Calculated properties

formula  symmetry  system  method  remark  result
amorphous SiBCN with 8% H (modelled as Si28B24N54C8H10)  -  reaction Si-N + HF → Si-F + H-N of one molecule with one Si-N bond, at one 1.83 Å bond picked for a low product, with the attacked Si bonded to 3 N and 1 C, and the leaving N to 1 B and 2 Si at angles of 97° and 127° to the bond  r2SCAN+rVV10  not checked against measurements; the glass is a bond-switching model; this glass's gap and easiest reactions may be those of defects  energy of the molecule beside the bond before it reacts (relative to the free gas and the empty glass) -0.37 eV
Cu2Cd Laves phase  P63/mmc  -  TASK  not checked against measurements  ballistic conductance per area (across the (0001) plane) 0.699 ×10¹⁵ S/m²; ballistic conductance per area (across the (10-10) plane) 0.804 ×10¹⁵ S/m²; ballistic conductance per area (across the (11-20) plane) 0.831 ×10¹⁵ S/m²; ballistic conductance per area (across the (10-11) plane) 0.793 ×10¹⁵ S/m²; ballistic conductance per area (mean over all planes) 0.790 ×10¹⁵ S/m²
monoclinic gallium sesquioxide  -  Li incorporated on the Ga sublattice, 4i site, CN = 4 (O), mean d = 1.85 Å  DD-RSH-CAM  this charge state isn't settled  distance from the Li atom to its nearest neighbour, O (charge +4) 1.83 Å; displacement of the Li atom from the lattice site (charge +4) 1.35 Å; distance from the Li atom to its nearest neighbour, O (charge +3) 1.74 Å; displacement of the Li atom from the lattice site (charge +3) 1.33 Å; distance from the Li atom to its nearest neighbour, O (charge +1) 1.82 Å; displacement of the Li atom from the lattice site (charge +1) 0.21 Å
the gas-phase dissociation Ru(allyl)I(CO)3 → Ru(allyl)(CO)3 + I  -  -  r2SCAN-D4//ωB97X-D3(BJ)  not checked against measurements  bond dissociation energy at 0 K 2.35 eV
loss of one Cl atom from adsorbed Ta(CH3)Cl to the surface, forming Ta(CH3)* and Cl*, on Al-terminated Al3Ta(110)  -  -  harmonic transition-state theory on RPBE//rev-vdW-DF2  -  log10 of the forward rate constant in s⁻¹ (200 °C) 4.4; log10 of the forward rate constant in s⁻¹ (300 °C) 5.8; log10 of the forward rate constant in s⁻¹ (400 °C) 6.8; log10 of the backward rate constant in s⁻¹ (300 °C, per site at unit coverages) 11.4
clean AlN(10-10) with adsorbed B2H6  -  not dissociated, surface concentration 1.08E14 cm-2  rev-vdW-DF2//r2SCAN+rVV10  not checked against measurements; at best metastable, as a reacted form is lower in r2SCAN+rVV10  adsorption energy (negative if bound) -0.79 eV
CO adsorbed on bare NiAl(110)  -  coverage 1.08 per nm², intact  vdW-DF2  -  shortest bond from adsorbate C to surface Ni 1.81 Å
amorphous multicomponent oxide with In, Ga and Zn cations in a mole ratio of 1:2:1  -  O atom (bonded to 4 Ga at 1.93 to 2.33 Å), quenched structure 1, no defects  LAK on r2SCAN geometries  such values missed their lab check; a learned potential made the glass  quadrupole coupling C_Q of ¹⁷O 3.01 MHz
adsorbate-free CoSi2(111) cut to expose an intact Si-Co-Si sandwich layer  -  Cl atom (bonded to Si; one of 2 alike) of intact adsorbed SiCl2, surface concentration Γ = 0.91 nm⁻²  PBEsol ΔSCF on r2SCAN+rVV10 geometries  not checked against measurements  core-level Cl 2p3/2 binding-energy shift (relative to Cl bonded to Si in gaseous SiCl2, after adding the adsorbate-free surface's work function) -1.96 eV
atomic N adsorbed on amorphous SiO2 with 4.1 Si-CH3 per nm²  -  coverage 0.69 per nm², reacted: CH3N (with CH3 from the surface, on Si)  HSE06-D3//r2SCAN+rVV10  not checked against measurements; one small patch, and a learned potential made the glass; other products may be lower  reactive adsorption energy from the gas (negative if exothermic) -3.69 eV
gas-phase reaction InF3(NMe3) → InF3 + NMe3  -  -  PBE0-D3(BJ)  -  In-N distance to the leaving ligand in the reactant 2.253 Å; total Wiberg-Mayer bond order to the leaving ligand 0.38; relaxed force constant of the bond that breaks 121 N/m; Bader charge on the leaving ligand in the reactant 0.18 e; electronic dissociation energy to unrelaxed fragments 186 kJ/mol
V + Ir system (two neutral atoms in free space)  -  lowest state found, φ defined by V(r) = (Z_1Z_2e²/4πε_0r)φ(r)  scalar-relativistic r2SCAN  not checked against measurements  screening function (0.3 Å apart) 0.116; screening function (0.35 Å apart) 0.0902; screening function (0.4 Å apart) 0.0703; screening function (0.45 Å apart) 0.0554; screening function (0.5 Å apart) 0.0442; screening function (0.6 Å apart) 0.0291
gas-phase dissociative ionization e⁻ + Ru(allyl)I → Ru(allyl) + I⁺ + 2 e⁻  -  -  ωB97M-V//ωB97X-D3(BJ)  not checked against measurements; includes a large, rough spin-orbit shift  thermochemical threshold energy at 0 K 13.20 eV
wurtzite ZnO with Mg on 16.7% of the cation sites  -  stress-free, one quasi-random Zn40Mg8O48 cell, uniform polarization reversal through the layered hexagonal structure  GGA-PBEsol  the same calculation in r2SCAN+rVV10 missed its lab check; real films switch at far lower fields  intrinsic coercive field from the path's steepest slope (forward) 15.6 MV/cm; intrinsic coercive field from the path's steepest slope (backward) 16.1 MV/cm
uncovered (0001) face of ruthenium  -  C atom (in C12H13Ru; bonded to 2 H and 2 C; one of 2 alike) of reacted (benzene)(1,3-cyclohexadiene)ruthenium (split into C12H13Ru (on Ru) and H (on Ru)), surface concentration Γ = 0.99 nm⁻²  r2SCAN on r2SCAN+rVV10 geometries  other products may be lower; the hole is probably overscreened in this small cell; a charge-transfer final state, so the main line may lie higher  Bader charge of C (with the core hole, counting its charge) -1.05 e; adsorbate's gain of Bader electrons with the core hole (which overstates the charge transfer) 0.73
SiH3(NiPr2) adsorbed on H-terminated Si(100)-(2×1) with one H per dimer atom  -  not dissociated, surface concentration 0.85E14 cm-2  r2SCAN+rVV10  -  shortest nonbonded distance from adsorbate Si to surface H 2.69 Å